Calculated properties

r²SCAN run on monoclinic KH2PO4 in Cc finished: magnetic moment = 0.00 μB per atom
r²SCAN+rVV10 run on AlSCl in R3m finished: magnetic moment = 0.00 μB per atom
r²SCAN run on KLuTa2O7 in I-4m2 finished: magnetic moment = 0.00 μB per atom
r²SCAN run on orthorhombic AgLiB2S4 in F222 finished: magnetic moment = 0.00 μB per atom
GGA-PBE run on cubic TiIn2Br6 in Fm-3m finished: magnetic moment = 0.00 μB per atom
r²SCAN+rVV10 run on monoclinic LaNa3I3Br3 in P21/c finished: magnetic moment = 0.00 μB per atom
r²SCAN+U run on tetragonal MnCo3O4 in I-42m finished: magnetic moment = 0.50 μB per atom
GGA-PBE run on orthorhombic Fe4YGe2 in Pnnm finished: magnetic moment = 0.00 μB per atom
GGA-PBE run on hexagonal BeKPO4 in P63 finished: magnetic moment = 0.00 μB per atom
r²SCAN run on orthorhombic HfCa2O4 in Pbam finished: magnetic moment = 0.00 μB per atom
r²SCAN+rVV10 run on tetragonal NiGd2Sb4 in P-4m2 finished: magnetic moment = 0.00 μB per atom
r²SCAN+rVV10 run on trigonal Au2Cs3N3 in P-3m1 finished: magnetic moment = 0.00 μB per atom
r²SCAN run on trigonal BeTl2F4 in P-3m1 finished: magnetic moment = 0.00 μB per atom
r²SCAN run on PuB2 in P6/mmm finished: magnetic moment = 0.00 μB per atom
r²SCAN run on cubic CdCsH3 in Pm-3m finished: magnetic moment = 0.00 μB per atom
r²SCAN+U run on monoclinic WRuNaO6 in P21 finished: magnetic moment = 0.00 μB per atom
r²SCAN run on monoclinic RbXeF5 in Cm finished: magnetic moment = 0.00 μB per atom
r²SCAN+U run on MnV2O7 in R-3m finished: magnetic moment = 0.00 μB per atom
r²SCAN run on AuCrS2 in P63/mmc finished: magnetic moment = 0.00 μB per atom
HSEsol run on tetragonal AgCsCl3 in I4/mmm finished: magnetic moment = 0.00 μB per atom
HSEsol run on cubic Na2CsSb in Fm-3m finished: magnetic moment = 0.00 μB per atom
r²SCAN run on tetragonal Zr6Mn2N7 in P4/mmm finished: magnetic moment = 0.00 μB per atom
r²SCAN run on rhombohedral Be4Ir3Ru2Si in R-3m finished: magnetic moment = 0.00 μB per atom
optB86b-vdW run on trigonal AgCaBr3 in P-3m1 finished: magnetic moment = 0.00 μB per atom
r²SCAN run on hexagonal Au5Ba in P6/mmm finished: magnetic moment = 0.00 μB per atom
r²SCAN run on Ge3N4 in P-3m1 finished: magnetic moment = 0.00 μB per atom
r²SCAN run on PaRh6GeAs3 in P-6m2 finished: magnetic moment = 0.00 μB per atom
GGA-PBE run on triclinic AlBiBr6 in P-1 finished: magnetic moment = 0.00 μB per atom
r²SCAN run on rhombohedral LaCaCs2Br6 in R3m finished: magnetic moment = 0.00 μB per atom
r²SCAN+U run on NaNiGaF6 in R3 finished: magnetic moment = 0.00 μB per atom
GGA-PBE run on Cs2LiVO4 in Cmc21 finished: magnetic moment = 0.00 μB per atom
HSE run on cubic Zn2SiS4 in Fd-3m finished: magnetic moment = 0.00 μB per atom